First-principles data

gaseous SiF4(py) (name: tetrafluoro(pyridine)silicon) was studied in ωB97X-D3(BJ), where its widest F–Si–N angle equals 179 deg. gaseous SiF3(NHMe)⁻ (doublet, anion of: trifluoro(methylamino)silane) was studied in ωB97X-D3(BJ) (remark: the ion is at best metastable), where its widest F–Si–N angle equals 111 deg.